a-Ta0.45Al0.35La0.2Ox / DFT (r2SCAN) (remark: a learned potential made the glass) / energy of formation -3.188 eV per atom
a-Ta0.45Al0.35Y0.2Ox / DFT (r2SCAN) (remark: a learned potential made the glass) / energy of formation -3.178 eV per atom
a-Ge–Si–As–S (11.5 at.% Ge, 10 at.% Si, 24 at.% As and 54.5 at.% S) / r2SCAN+D3 (remark: a learned potential made the glass) / energy of formation -0.282 eV per atom
a-Ga–Ge–As–S (7 at.% Ga, 9 at.% Ge, 22 at.% As and 62 at.% S) / r2SCAN+D3 (remark: a learned potential made the glass) / energy of formation -0.225 eV per atom